First-principles data

When Ti2AgAl3 (Cmmm) is calculated with LDA, the mean density of states in a window of roughly ±0.2 eV centred on E$_F$ is 0.507 states/eV per atom, the arithmetic mean of the Voigt and Reuss shear moduli is 70.22 GPa, the isotropic Young's modulus in the Voigt–Reuss–Hill (VRH) scheme is 177.8 GPa, the Poisson's ratio (Voigt–Reuss–Hill average) is 0.266, the longitudinal wave velocity of the polycrystalline aggregate is 6.541 km/s and the polycrystalline transverse sound velocity is 3.693 km/s.

We ran r²SCAN+D3(BJ)+SOC on the Mo$_2$Ru$_4$CuAl (11-20) surface (R-3m, #166) (10.6 Å film) and found that its mean density of states in a window of roughly ±0.2 eV centred on E$_F$ is 0.540 states/eV per atom.

We ran r²SCAN+SOC on the (110) surface of Ba2GaSn6 (Fm-3m) (14.4 Å film) and found that its mean density of states in a window of roughly ±0.2 eV centred on E$_F$ is 0.386 states/eV per atom.

We ran LDA on a 2D slab of Zr$_3$TaTe$_8$ (R-3m, #166) (1 layer) (remark: doubtful) and found that its mean density of states in a window of roughly ±0.2 eV centred on E$_F$ is 0.381 states/eV per atom.

We ran PBEsol on the Sc$_5$MnCu$_4$ (110) surface (P4/mmm, #123) (9.0 Å film) and found that its mean density of states in a window of roughly ±0.2 eV centred on E$_F$ is 0.959 states/eV per atom, its spin polarization near E$_F$ is -10.67 % and its largest on-site spin moment is 2.702 μ_B.

When the CrRu$_2$Zn (110) surface (P4/mmm, #123) (6.1 Å film) is calculated with HSE06, the mean density of states in a window of roughly ±0.2 eV centred on E$_F$ is 0.789 states/eV per atom.

When a 2D slab of NbTe$_3$ (Cmcm, #63) (1 layer) is calculated with r2SCAN, the mean density of states in a window of roughly ±0.2 eV centred on E$_F$ is 0.446 states/eV per atom.

When the Ti$_2$TaGe$_6$ (001) surface (C222, #21) (6.7 Å film) is calculated with r2SCAN, the mean density of states in a window of roughly ±0.2 eV centred on E$_F$ is 0.871 states/eV per atom.

We ran r2SCAN on the W$_2$PtPd$_3$ (110) surface (Pmm2, #25) (6.8 Å film) and found that its mean density of states in a window of roughly ±0.2 eV centred on E$_F$ is 0.721 states/eV per atom.

When the (110) surface of Ta5W3 (P4/mmm) (4.6 Å film) is calculated with r2SCAN (remark: doubtful), the mean density of states in a window of roughly ±0.2 eV centred on E$_F$ is 0.855 states/eV per atom.

When a film, in (110) orientation, of PtPdCu$_2$ (about 8 Å thick, with Mg for the outermost Cu) is calculated with HSEsol, the mean density of states in a window of roughly ±0.2 eV centred on E$_F$ is 0.242 states/eV per atom.

We ran vdW-DF on Nb5Ge (Cmmm) and found that its mean density of states in a window of roughly ±0.2 eV centred on E$_F$ is 0.841 states/eV per atom.

When the (0001) surface of Sc6Sn2O (P-3m1) (15.3 Å film) is calculated with r2SCAN, the mean density of states in a window of roughly ±0.2 eV centred on E$_F$ is 1.185 states/eV per atom.

We ran r²SCAN+rVV10 on the NiAs-type AlP (10-10) surface (12.4 Å film) and found that its mean density of states in a window of roughly ±0.2 eV centred on E$_F$ is 0.138 states/eV per atom.

When ScPdAg (Cmcm, #63) is calculated with PBEsol, the mean density of states in a window of roughly ±0.2 eV centred on E$_F$ is 0.485 states/eV per atom, the arithmetic mean of the Voigt and Reuss shear moduli is 38.96 GPa, the isotropic Young's modulus in the Voigt–Reuss–Hill (VRH) scheme is 105.5 GPa, the Poisson's ratio (Voigt–Reuss–Hill average) is 0.353, the longitudinal wave velocity of the polycrystalline aggregate is 4.513 km/s and the polycrystalline transverse sound velocity is 2.149 km/s.

We ran r²SCAN-L on the Ir$_2$Ni (001) surface (Pnma, #62) (15.8 Å film) and found that its mean density of states in a window of roughly ±0.2 eV centred on E$_F$ is 1.548 states/eV per atom.